Simulation summary

Compound & Space group & System & Method & Energy per 30-atom cell relative to the nonmagnetic state [eV] \\
\hline
WSi2 & No. 139 & freestanding nanowire (growth direction [100], diameter 1.26 nm), 30 atoms per unit cell, composition W10Si20, competing magnetic state with local moments up to 0.14 μ_B summing to 0.19 μ_B & r²SCAN & 0.00 \\